Calculated properties

formula & symmetry & theory & remark & top optical phonon [cm-1] \\
\hline
CaGeTe$_2$ & P4/mmm, #123 & DFT-PBEsol & without LO-TO splitting & 201 \\
AlLiMg$_2$Se$_4$ & I-4, #82 & DFT-PBEsol & without LO-TO splitting & 380 \\
BiNa$_3$Se$_4$ & Cmmm, #65 & PET-OMAD-S (machine-learned potential) & without LO-TO splitting & 199 \\
AgMg$_5$Rh & P4/mmm, #123 & DFT-HSE06 & without LO-TO splitting & 300 \\
AuCu$_5$P & P4/mmm, #123 & PET-OMat-S (machine-learned potential) & without LO-TO splitting & 310 \\
BiRbZn & P4/nmm, #129 & PET-MAD-S 1.6 (machine-learned potential) & without LO-TO splitting & 152 \\
CoNb$_2$Ru$_7$ & P3m1, #156 & PET-OMat-S (machine-learned potential) & without LO-TO splitting & 251 \\
AuBa$_6$Ca & I4/mmm, #139 & PET-MAD-S 1.6 (machine-learned potential) & without LO-TO splitting & 144 \\
PSbTe & P4/nmm, #129 & rVV10 & without LO-TO splitting & 119 \\
P$_2$ScTi$_3$ & I4mm, #107 & PET-OMat-S (machine-learned potential) & without LO-TO splitting & 364 \\
CoNi$_4$Ru$_2$ & Imm2, #44 & MACE-MPA-0 (machine-learned potential) & without LO-TO splitting & 219 \\
Ti3Mn5Co3Zn & P3m1 & SevenNet-l3i5 (machine-learned potential) & without LO-TO splitting & 366 \\
Na$_2$O$_4$Se & Cmcm, #63 & DFT-PBEsol & without LO-TO splitting & 893 \\
Ni$_3$Rh$_5$ & I-4m2, #119 & MACE-MPA-0 (machine-learned potential) & without LO-TO splitting & 207 \\
VNi8 & I4/mmm & PET-OMat-S (machine-learned potential) & without LO-TO splitting & 277 \\
Ca$_2$OS & Pmma, #51 & WC & without LO-TO splitting & 401 \\
GeN$_4$SiZr & Imma, #74 & MACE-MPA-0 (machine-learned potential) & without LO-TO splitting & 772 \\
MgP$_2$Tl$_2$ & P6$_3$/mmc, #194 & PET-OMAD-S (machine-learned potential) & without LO-TO splitting & 224 \\
InSc$_2$Ti & P4/mmm, #123 & PET-OMat-S (machine-learned potential) & without LO-TO splitting & 228 \\
BBaGaO$_4$ & Pnma, #62 & MACE-MPA-0 (machine-learned potential) & without LO-TO splitting & 1199 \\
Co$_2$Ni$_3$Ru$_2$ & Cmmm, #65 & SevenNet-0 (machine-learned potential) & without LO-TO splitting & 289 \\
Cs2LaInI6 & P4/mmm & MACE-MPA-0 (machine-learned potential) & without LO-TO splitting & 133 \\
AuCu$_2$In$_2$NiTi$_2$ & P-4m2, #115 & DFT-HSE06 & without LO-TO splitting & 253 \\
CuO$_5$Zn$_4$ & Immm, #71 & MACE-MPA-0 (machine-learned potential) & without LO-TO splitting & 462 \\